DFT results

| Crystal | System | Functional | Remark | Result |
|---|---|---|---|---|
| reaction SiH3N(CH3)2* → N(CH3)2* + SiH3* on Si-terminated IrSi(011) (axes b < a < c) precovered with 19.1 Ir per nm² | surface cell area 1.57 nm² | harmonic transition-state theory on rev-vdW-DF2 | this method missed its lab check on clean surfaces' barriers; it may split as it lands; only an estimate, as no saddle converged; may be too fast, as any rise to the separated fragments isn't counted; a reactant or product has no intact minimum; further bonds break past the saddle | log10 of the forward rate constant in s⁻¹ (200 °C) 11.9; log10 of the forward rate constant in s⁻¹ (300 °C) 12.0; log10 of the forward rate constant in s⁻¹ (400 °C) 12.0 |
| the reaction SiF* → F* + Si* on Si-terminated NbSi2(10-12) precovered with 13.7 Si per nm² | 1.53 nm² cell | harmonic transition-state theory on RPBE//rev-vdW-DF2 | the surface itself rearranges; the layer has a lower arrangement that the search missed | log10 of the forward rate constant in s⁻¹ (200 °C) 6.1; log10 of the forward rate constant in s⁻¹ (300 °C) 7.2; log10 of the forward rate constant in s⁻¹ (400 °C) 8.1; log10 of the backward rate constant in s⁻¹ (300 °C, per site at unit coverages) 4.3 |